DFT results

monoclinic SnCd2Cs2Te4 (C2/m) / r2SCAN+rVV10 / mean atoms-in-molecules (AIM) charge on Cs 0.76 e / mean atoms-in-molecules (AIM) charge on Cd 0.55 e / mean atoms-in-molecules (AIM) charge on Sn 0.76 e / mean atoms-in-molecules (AIM) charge on Te -0.85 e
rhombohedral VNa2KBr6 (R3) / r2SCAN+U+rVV10 / shortest V–Br bond length 2.57 angstrom / shortest Na–Br bond length 2.85 angstrom / shortest K–Br bond length 3.11 angstrom
CaAu10In (Pmmm) / r2SCAN / shortest Au–Au bond length 2.71 angstrom / shortest Au–In bond length 3.03 angstrom / shortest Ca–Au bond length 3.19 angstrom
Tl2PbPuBr8 (P2/m) / HSE06 / calculated band gap 0.85 eV
tetragonal Au2Ag2Sb (P4/mbm) / r2SCAN / hyperbolic bandwidth 0.00 eV / ⟨ε2^inter⟩ (800–2500 nm) 34
triclinic C12H12F12 (P-1) / r2SCAN+rVV10 / E_f -0.89 eV/atom
tetragonal VCs4Po4 (P4_2/nmc) / r2SCAN+rVV10 / E above hull 38 meV per atom / E_coh per atom 2.82 eV/atom / ρ 5.11 g/cm^3 / energy of formation including the spin-orbit interaction -0.777 eV/atom
LaGa2Sn (P4/mmm) / r2SCAN / interband imaginary permittivity ε″ at 0.5 eV 60 / interband imaginary permittivity ε″ at 0.75 eV 46 / interband imaginary permittivity ε″ at 1 eV 36 / interband imaginary permittivity ε″ at 1.25 eV 39 / interband imaginary permittivity ε″ at 1.5 eV 38 / interband imaginary permittivity ε″ at 2 eV 25
tetragonal AlFe4Ti3 (P4/mmm) / r2SCAN (remark: metallic, and in good metals electrons carry most of the heat) / B/G ratio 1.79 / vl 7.33 km/s / S-wave velocity VS 4.15 km/s / average acoustic velocity 4.61 km/s / Debye temperature θD 594 K / κ_min 1.6 W/mK
rhombohedral SnMnF6 (R-3) / r2SCAN+U / electron density-of-states effective mass 0.62 m_e / effective density of states for electrons at room temperature 1.2e+19 per cm³ / splitting between the lowest CB and the next like-spin CB 1.47 eV / hole effective mass 3.7 m_e / valence-band density-of-states effective mass 5.6 m_e / Nv at room temperature 3.3e+20 per cm³
Ni4GaAl (C2/m) / r2SCAN / 3d orbital population per Ni atom (occupied states) 8.9 / centroid of the occupied Ni 3d PDOS (EF = 0) -1.84 eV / 4s orbital population per Ga atom (occupied states) 1.1 / centroid of the occupied Ga 4s PDOS (EF = 0) -7.74 eV / 4p orbital population per Ga atom (occupied states) 2.5 / centroid of the occupied Ga 4p PDOS (EF = 0) -4.47 eV
Ni2Cu8Au (C2/m) / r2SCAN / unscreened intraband plasma energy 5.96 eV / minimum principal-axis bare plasma energy ħω_p,min 5.85 eV / localised surface plasmon Q factor (−ε1/ε2) for 633 nm light 0.73 / solar-weighted absorptance of an optically thick sample 29 % / light transmittance τv of a 10 nm layer 28 % / hyperbolic bandwidth 0.00 eV
rhombohedral Re6Ba2S11 (R-3c) / r2SCAN shifted to the HSE06 gap / calculated E_onset − Eg 0.09 eV / photon energy hν at the 10 per micron onset of direct absorption 2.59 eV / direct optical absorption coefficient α at λ = 589 nm 0.00 per μm / maximum theoretical PV efficiency for a 0.5-micrometer-thick absorber (direct absorption only) 18.1 %
triclinic C14H18Cl2CrN2 (P-1) / r2SCAN+rVV10 / 2p orbital population per N atom (occupied states) 3.6 / nitrogen 2p band centre (filled states only, valence band top at zero) -5.62 eV / 1s orbital population per H atom (occupied states) 0.7 / hydrogen 1s band centre (filled states only, valence band top at zero) -6.11 eV / 3d orbital population per Cr atom (occupied states) 4.5 / chromium 3d band centre (filled states only, valence band top at zero) -0.88 eV
trigonal PuLi2Br6 (P-31m) / r2SCAN+rVV10 / size of the spin moment per plutonium atom with spin-orbit interaction included 3.82 μ_B / net spin magnetisation including spin-orbit coupling 3.88 μB per formula unit
Cs2Ti2O5 (C2/m) / r2SCAN / mean Bader atomic volume of cesium 32.7 Å³ / mean Bader atomic volume of titanium 7.8 Å³ / mean Bader atomic volume of oxygen 16.1 Å³